| formula | space group | case | method | remark | result |
|---|---|---|---|---|---|
| single nickel atom adsorbed on a suspended GaS monolayer | - | - | HSE06 | the same atoms are lower as another defect; an unsure charge correction; such values missed their lab check | transition level above valence band (-1/-2) 3.53 eV; transition level below conduction band (-1/-2) -0.29 eV; transition level relative to the vacuum level (-1/-2) -3.24 eV |
| 4H-carborundum | - | tungsten in an interstitial position | HSE06 | a lower state may be missing; this method missed its lab check on levels | zero phonon line (hole capture at charge 0) 1.93 eV; relaxation energy (hole capture at charge 0) 0.42 eV; mean phonon energy (hole capture at charge 0) 77 meV; lower bound on the Huang Rhys factor (hole capture at charge 0) 5.4; classical barrier to nonradiative capture (hole capture at charge 0) 1.36 eV; emission peak if radiative (hole capture at charge 0) 1.51 eV |
| reaction chain-C6* → CCCC* + C2* on Si-terminated IrSi(011) (axes b < a < c) | - | chain-C6: a chain of bare carbon atoms | rev-vdW-DF2 | - | C-C distance in the transition state (breaking bond) 2.20 Å; magnitude of the transition state's imaginary frequency (rigid slab) 342 cm-1; net Bader charge on the adsorbate in the transition state -2.68 e; zero-point correction to the forward barrier -0.10 eV |
| rutile tin(IV) oxide | P4_2/mnm | rhodium-for-tin substitution | DD-RSH-CAM | - | emission width at 300 K (electron capture at charge +1) 0.59 eV |
| InAs (indium monoarsenide) | F-43m | glide on (111) with slip vector 1/2[1-10], shuffle set, 3% tensile strain normal to the slip plane, including work against the constant normal stress | LDA on r²SCAN geometries | not checked against measurements | unstable stacking fault energy (also relaxed sideways) 738 mJ/m² |
| CF3COOH adsorbed on amorphous SiO2 functionalized with Si-CH3 groups at 4.1 per nm² | - | molecular adsorbate, areal density 0.69 nm⁻² | RPBE-D3//r²SCAN+rVV10 | not checked against measurements; one small patch, and a learned potential made the glass | adsorption energy (negative if bound) -0.50 eV |
| BH3 adsorbed on bare RuAl(110) | - | coverage 1.00 per nm², intact | rev-vdW-DF2 | partly dissociated, with a bond stretched by over 18% | shortest bond from adsorbate B to surface Ru 2.19 Å |
| HCl adsorbed on bare Si(100), with buckled dimers (p(2×2)) | - | coverage 0.85 per nm², reacted: split into Cl (on Si) and H (on Si), 1 Cl-H bond opened | HSE06-D3//r²SCAN+rVV10 | the same calculation in r2SCAN+rVV10 missed its lab check; other products may be lower | reactive adsorption energy from the gas (negative if exothermic) -2.85 eV |
| gaseous NiCp2 | - | - | PBE0-D3(BJ) | - | Ni-C distance (centre to ligand) 2.182 Å; intrinsic atomic orbital charge on the central Ni 1.17 e; Bader charge on the central Ni 0.85 e |
| a free-standing (001) film of 6 cation layers cut from polar orthorhombic (Pca21) HfO2 | - | polar axis c, 1×2 cell, with 2 × (OH⁻ added on the positive face and H⁺ added on the negative face), doped with 1 Ta for Hf and 1 N for O per 52 Å² cell, dopants in the outermost cation layer at the polarization's negative face | PBEsol on r²SCAN+rVV10 geometries | not checked against measurements; includes a lasting rearrangement of the host; sensitive to the arrangement of H | change on doping in the vacuum-level step (polarization's positive face minus polarization's negative face) -1.42 eV |
| the aqueous equilibrium [MoOF3(OH)(H2O)] ⇌ [MoO2F3(H2O)]⁻ + H⁺ | - | - | DLPNO-CCSD(T)/CBS//B3LYP-D4 plus ωB97M-V/SMD solvation with no outer waters and a literature proton hydration energy | the same calculation in ωB97M-V/SMD missed its lab check; the method's mean absolute error on like measurements is 4.4 log units | pKa at 25 °C -10.5 |
| an interstitial N2 molecule in amorphous In-Ga-Zn oxide (In:Ga:Zn = 2:1:3) | - | at a site beside a void where it rests at charge 0 as an N2 molecule, with N bonded to Zn at 2.48 Å, and N bonded to Zn at 2.41 Å, Fermi level at the conduction band minimum, against N2 gas | DD-PBE0 | a learned potential made the glass; not checked against measurements; without dispersion; one site in one model | formation energy (charge 0) 1.45 eV |